First-principles data

When MgLiRbSe₂ in I4̄m2 is calculated with PET-OMAD-S (machine-learned potential), the formation energy is -1.28 eV/atom.